crystal  space group  case  theory  remark  energy to exchange two nearby atoms [eV]
NbGe2 (niobium digermanide)  P6_222  Ge–Nb antisite pair, charge: 0  DFT (r2SCAN)  -  4.05
Ni2GeSi  P2_1/m  Ge–Si antisite pair, charge: 0  DFT (r2SCAN)  -  0.09
Ca2GeO4 (dicalcium germanate)  Pnma  Ca–Ge antisite pair, charge: 0  DFT (r2SCAN)  -  3.90
HfZr3O8  P1  Hf–Zr antisite pair, charge: 0  DFT (r2SCAN)  -  0.00
Ag2Cr2TiSe6  P-31m  Cr–Ti antisite pair, charge: 0  DFT (r2SCAN)  -  0.00
orthorhombic silicon diarsenide  -  As–Si antisite pair, charge: 0  r2SCAN+rVV10  -  1.27
TaPt9In2  P4/mmm  In–Ta antisite pair, charge: 0  DFT (r2SCAN)  -  0.08
AgCrS2  R3m  Ag and Cr on each other's sites, charge: 0  DFT (r2SCAN)  ends as another defect, in which an exchanged atom lies far from the site that it was given  2.64
Mg2Ru5B4  Pbam  Mg–Ru antisite pair, charge: 0  DFT (r2SCAN)  -  2.53
Co10Ge3O16  R-3m  Co and Ge on each other's sites, charge: 0  r2SCAN+U  -  1.30
GeAs4Te7  P-3m1  As and Ge on each other's sites, charge: 0  r2SCAN+rVV10  -  0.08
Se2O5 (diselenium pentoxide)  P2_1/c  O–Se antisite pair, charge: 0  r2SCAN+rVV10  ends as another defect, in which an exchanged atom lies far from the site that it was given  3.43